Calculated properties

Crystal; Space group; Case; Functional; Remark; Result; observed
Ga₂Sr₃O₆; No. 139; -; r2SCAN meta-GGA; -; "a-axis length 3.851 Å; c 20.17 Å; volumetric mass density 5.533 g cm⁻³; average nearest-neighbour interatomic distance 2.074 Å"; -
Y2AuCu; P4/mmm; -; PET-MAD-S 1.6 (machine-learned potential); -; "GH 32.17 GPa; Young's modulus E in the Hill approximation 84.86 GPa; C11 120.7 GPa; C12 53.39 GPa; C13 58.03 GPa; C33 123.1 GPa"; -
PdNiTcSe₆; No. 149; -; r²SCAN+rVV10; -; lowest q = 0 optical phonon frequency ν_opt (minus sign if imaginary) 57.64 cm-1; -
AlMnTe; No. 216; in the MnRhTe lattice; LDA+SOC; -; magnetic moment 0.92 μB/atom; -
SnO₂; No. 154; -; DFT (PBEsol); -; "volumetric mass density 5.071 g cm⁻³; average nearest-neighbour interatomic distance 1.957 Å; a-axis length 5.228 Å; c 6.256 Å; mean distance between the tin site and the 4 closest atoms 1.963 Å"; SnO2 (cassiterite, P42/mnm): density 7 g/cm³ (synthetic)
ZrHf₃O₈; No. 121; -; DFT (PBEsol); -; bulk modulus B0 202 GPa; -
CdV₂Cl₆; No. 12; -; SOGGA; not the ground state; largest atomic spin magnetic moment 2.609 μB; -
MoBa₃O₆; No. 12; +0.75% biaxial strain parallel to (001); r²SCAN+D3(BJ)-ATM; -; calculated band gap 2.36 eV; -